## spinel magnesium chromite
GGA-PBE results
remark: in its own antiferromagnetic order
magnetic moment per atom: 0.00 μ_B/atom

## Y5Sn3 (P63/mcm)
HSE06 results
magnetic moment per atom: 0.00 μ_B/atom